{"formula": "Ga3 Y1", "sg": "P6₃/mmc, no. 194", "xc": "rVV10", "remark": "doubtful: it includes the strain energy of another functional's geometry", "E_f [eV/atom]": -0.5}
{"formula": "Zr3PtSi4", "sg": "Pm", "xc": "SevenNet-0 (machine-learned potential)", "E_f [eV/atom]": -0.8}
{"formula": "ordered BiTa₀.₅Nb₀.₅O₄", "sg": "Pm, no. 6", "xc": "optB88-vdW", "remark": "doubtful: it includes the strain energy of another functional's geometry", "E_f [eV/atom]": -2.3}
{"formula": "Co2 Pd1 Pt1 Si4", "sg": "Pm, no. 6", "xc": "DFT-PBE", "remark": "doubtful: it includes the strain energy of another functional's geometry", "E_f [eV/atom]": -0.6}
{"formula": "Cu1 Ni2 Sn1", "sg": "Pmm2, no. 25", "xc": "DFT-PBEsol", "E_f [eV/atom]": -0.2}
{"formula": "Bi1 Na2 Sb1 Y1", "sg": "P4/nmm, no. 129", "xc": "DFT (r2SCAN)", "remark": "doubtful: it includes the strain energy of another functional's geometry", "E_f [eV/atom]": -0.4}
{"formula": "C4 Si3 Ti1", "sg": "P3m1, no. 156", "xc": "PET-OMat-S (machine-learned potential)", "E_f [eV/atom]": -0.2}
{"formula": "WPtS4", "sg": "P2/m", "xc": "DFT (LDA)", "E_f [eV/atom]": -0.6}
{"formula": "FeAuNi2", "sg": "R-3m", "xc": "SevenNet-0 (machine-learned potential)", "E_f [eV/atom]": 0.2}
{"formula": "Ge3 S2 Se1", "sg": "P3̄m1, no. 164", "xc": "PET-MAD-S 1.6 (machine-learned potential)", "E_f [eV/atom]": -0.2}
{"formula": "Hf2CSi", "sg": "Pmmn", "xc": "DFT-PBE", "E_f [eV/atom]": -0.7}
{"formula": "ordered Sc₀.₂₅Ga₀.₂₅Al₀.₅N", "sg": "P4mm, no. 99", "xc": "PET-OMat-S (machine-learned potential)", "E_f [eV/atom]": -1.1}
{"formula": "palladium diantimonide", "sg": "C2/c, no. 15", "xc": "DFT-PBEsol", "E_f [eV/atom]": -0.2}
{"formula": "Ba1 O6 Sc1 Sr1 Ta1", "sg": "P4₂/mmc, no. 131", "xc": "DFT-PBE", "remark": "doubtful: it includes the strain energy of another functional's geometry", "E_f [eV/atom]": -3.2}
{"formula": "Br3 Na2", "sg": "R3̄c, no. 167", "xc": "DFT-PBE", "E_f [eV/atom]": -1.2}
{"formula": "O6 Pb2 Sn1 Ti1", "sg": "Pmm2, no. 25", "xc": "DFT-PBE", "E_f [eV/atom]": -1.8}